RPBE run on O at the asymmetric 22° grain boundary (10 -9 -1 7)/(5 -11 6 7) in hcp Ru, lowest arrangement found, 6.75 solute atoms per nm² (remark: not checked against measurements) finished: average segregation energy per solute atom, referenced to the solute's most stable site in bulk Ru (negative = bound) = -2.40 eV